First-principles data

According to PET-OMat-S (machine-learned potential), MoGa3 (Pm-3m) has a mean atomic volume of 15.7 Å³/atom.